Simulation summary

α-cristobalite SiO₂(101) surface with 4.9 single silanol groups per nm², surface O atom (bonded to Si, and to Hf of the adsorbate; 0.4 Å below the adsorbate-free surface's top heavy atom) beside the adsorbed product of the step Hf-O-H* + AlMe3 → Hf-O-AlMe2* + CH4 (earlier: HfCl4 binds at O-H and loses Cl as HCl, then H2O replaces the grafted group's Cl with OH, releasing HCl (three times)), surface coverage 0.61 nm⁻² by r2SCAN+rVV10 (remark: the product may have lower forms) → bond length O-Si 1.61 Å, bond length O-Hf (to the adsorbate) 1.93 Å